{"formula": "Mg2Zn2SnSiO8", "sg": "Imm2", "xc": "DFT (PBEsol)", "energy of mixing from MgZnSnO4 and MgZnSiO4 in the Imma structure [meV/atom]": 27.30}